trigonal Mg2CdZn3Se6 (P31m) was studied in PBE+D3(BJ)+U, where its hole conductivity effective mass (directional harmonic mean) equals 0.381 m_e and its alloy formation enthalpy from the P3m1 parent compounds MgZnSe2 and CdZnSe2 equals -0.797 meV per atom.
Within SevenNet-l3i5 (machine-learned potential), NiZrP2 (P4/nmm) is found to have an E_form of -0.97 eV/atom.
Within PBEsol, β-InGaO3 is found to have an E_form of -1.77 eV/atom.
Within LDA, the (001) surface of Nb (Im-3m) (14.7 Å film) is found to have a workfunction of 3.92 eV. When it is measured, the work function is 4.02 eV (bcc, single crystal, (001) face).
Within PBE, a neutral arsenic-on-niobium antisite (AsNb) (site 2 of 2) in trigonal NbMoAs2 (P-3m1) (32-atom supercell, elemental reference states) (remark: doubtful: it includes the strain energy of another functional's geometry) is found to have an E_f of 3.69 eV.
rhombohedral Ga3PO7 (R3m) was studied in LDA, where its E_form equals -2.37 eV/atom.
A 2D form of monoclinic Sn2Ge2SSe3 (Pm) (2 layers thick) was studied in HSE06@PBE (remark: doubtful), where its electron affinity equals 3.84 eV.
Within HSE06@PBE, the (010) surface plane of orthorhombic In2AlPAs2 (Imm2) (12.5 Å thick film) is found to have an ionization energy of 5.28 eV.
Within PBEsol+D3(BJ), a neutral indium vacancy (VIn) (site 2 of 3) in rhombohedral In3GaAlN5 (R3m) (30 atoms/cell) (remark: doubtful: the moment doesn't fit the electron count, so bands are partly filled on this k-mesh) is found to have a calculated occupied-unoccupied gap of 0.000 eV.
The (11-20) surface plane of rhombohedral TaSiC2 (R3m) (4.8 Å thick film) was studied in PBE, where its average DOS within approximately ±0.2 eV of the Fermi level equals 0.282 states/eV per atom.
A 2D form of trigonal HfSSe (P3m1) (3 layers thick) was studied in HSE06@PBE (remark: doubtful), where its electron affinity equals 4.79 eV.
The (111) surface plane of α-Ge (9.9 Å thick hydrogen-passivated film) was studied in r2SCAN, where its ionization energy equals 4.65 eV.
Within PBE, Fe3Co2Ni (P4/mmm) is found to have a cell parameter a of 2.873 Å, a c lattice constant of 8.365 Å, a crystallographic density D_x of 8.276 g/cc, an average distance from each atom to its closest neighbor of 2.458 Å and a min. internuclear distance of 2.452 Å.
Hf substituting for Sc in ScZn3 (P63/mmc) (16.7% Hf) was studied in AM05, where its average DOS within approximately ±0.4 eV of the Fermi level equals 0.463 states/eV per atom.
H4MnO2BrCl (Cm) was studied in RPBE (remark: doubtful: it includes the strain energy of another functional's geometry), where its alloy formation enthalpy from the C2/m parent compounds H4MnO2Cl2 and H4MnO2Br2 equals 2.601 meV per atom.
rhombohedral Sn3Si15Ge16Sb2 (R3m) (distant dopant pair) was studied in PBE, where its cell parameter a equals 12.24 Å, its c lattice constant equals 19.74 Å and its closest separation of the Sb atom pair equals 6.509 Å.
Within PET-OMAD-S (machine-learned potential), orthorhombic Ag2LuB6 (Cmmm) is found to have a cell volume per atom of 10.3 Å³ per atom.
Within MACE-MPA-0 (machine-learned potential), a neutral boron interstitial defect (B_i) in rhombohedral TiNbRu4Al2 (R-3m) (32-atom supercell, elemental reference states) is found to have an E_f of 1.81 eV.
Within PBE+D3(BJ), monoclinic ReMo3S3Se2Te3 (Cm) is found to have an E_form of -0.52 eV/atom.
Within PBEsol, a neutral indium-on-aluminum antisite (InAl) (site 1 of 2) in rhombohedral ScInAl2O6 (R3) (40 atoms/cell) is found to have a calculated largest spacing between adjacent energy levels near the Fermi level of 3.393 eV and a calculated occupied-unoccupied gap of 3.393 eV.
Within HSE06@PBE, trigonal WSeTe (P-3m1) is found to have a calculated band gap of 0.60 eV.
A neutral Li interstitial in wurtzite GaP (P63mc) (36-atom cell, Ga-rich) was studied in MS2 (remark: doubtful: it includes the strain energy of another functional's geometry), where its E_f equals 0.71 eV.
Within PBE, substitutional titanium on the scandium site (TiSc) in tetragonal ordered Sc0.5In0.5N (P4/mmm) (1 of 8 replaced) is found to have a calculated largest spacing between adjacent energy levels near the Fermi level of 0.522 eV and a calculated occupied-unoccupied gap of 0.000 eV.
rhombohedral Mg (R-3m) was studied in PBEsol, where its average DOS within approximately ±0.2 eV of the Fermi level equals 0.394 states/eV per atom.